{"compound": "ZrS2", "space_group": "Pca21", "method": "r²SCAN", "density [g/cm³]": 4.256, "mean distance to the nearest neighbour [Å]": 2.540, "lattice constant a [Å]": 6.430, "lattice constant b [Å]": 6.103, "lattice constant c [Å]": 6.177, "shortest distance from Zr to another atom [Å]": 2.494, "experimental value": "ZrS2 (hexagonal, P-3m1): density = 3.82 g/cm³ (298 K)"}